Computed values

niobium diboride (NbB2) (space group P6/mmm, #191), O trapped at a vacancy of B, O coordinated by 1 B by RPBE on rescaled r²SCAN geometries (remark: not checked against measurements; the real crystal is probably full of vacancies, unlike this ideal one) -> binding energy of interstitial oxygen to the vacancy excluding ZPE (positive for attraction) 1.04 eV, vacancy trap binding energy for the oxygen interstitial (attraction positive, r2SCAN ZPVE included) 1.09 eV
MoSi2 (space group I4/mmm), O trapped at a vacancy of Si, O next to 2 Si and 1 Mo by PBEsol on rescaled r²SCAN geometries (remark: not checked against measurements) -> binding energy of interstitial oxygen to the vacancy excluding ZPE (positive for attraction) 1.99 eV, vacancy trap binding energy for the oxygen interstitial (attraction positive, r2SCAN ZPVE included) 2.02 eV